Computed values

We ran PBEsol on HSE06 geometries on P on Si's site next to a vacancy of Si in 4H-SiC (space group P63mc) (4H polytype, charge 0, spin 3/2, on the hexagonal site of Si and the quasi-cubic site of Si, about Cs symmetry, nucleus: C with 1 P at 1.75 Å and 2 Si at 1.86 Å, 3.4 Å from the atom with the most spin) and found that its A_iso(¹³C) is 35.4 MHz, its ¹³C anisotropic hyperfine parameter b (A∥ = a + 2b) is 11.8 MHz and its Voronoi spin population of the atom is 0.405 electrons.
We ran r²SCAN on HSE06 geometries on a B-vacancy complex (v_C–B_C) in C (space group Fd-3m) (charge -1, spin 1, about C3v symmetry, nucleus: C with 4 C at 1.54 to 1.55 Å, 2.45 Å from the atom with the most spin, mean of 6 alike) (remark: in a test radical the isotropic part was over 25% off the all-electron value) and found that its A_iso(¹³C) is 15.7 MHz and its ¹³C anisotropic hyperfine parameter b (A∥ = a + 2b) is 2.12 MHz.